Formula  Space group  System  Functional  Remark  Result
(1 0 0) tetragonal LaPtRhGe$_{2}$ surface  No. 129  6.4 Å film  r2SCAN meta-GGA  -  surface energy γ 1.4 J m-2
Au2Cu  I4/mmm  (001) surface, 5.5 Å film  HSE06 hybrid DFT  doubtful  electron work function 4.8 eV
Zr2NbRh  P4/mmm  (110) surface, 11.6 Å film  r2SCAN meta-GGA  -  surface energy γ 1.9 J m-2
orthorhombic Ti$_{4}$O  No. 47  neutral V$_{Ti}$ (site 2 of 6), 30-atom cell  r2SCAN meta-GGA  -  maximum host-atom displacement 0.131 angstrom
orthorhombic CaYAu$_{2}$Ga$_{4}$  No. 38  neutral Au$_{Ca}$, 32-atom cell, from the pure elements  HSE06 hybrid DFT  doubtful: it includes the strain energy of another functional's geometry  E$_{form}$ 2.3 eV
(0 0 1) monoclinic Ba$_{2}$Mg$_{2}$ScBi$_{4}$ surface  No. 12  21.6 Å film  mBEEF  -  average DOS within approximately ±0.2 eV of the Fermi level 0.255 states/eV per atom
(0 1 0) monoclinic RbGeF$_{2}$Cl surface  No. 11  9.0 Å film  HSE06 hybrid DFT  -  calculated minimum direct band gap 4.747 eV
cubic VMo$_{3}$  No. 225  -  DFT (PBEsol)  -  heat of formation -0.1 eV atom⁻¹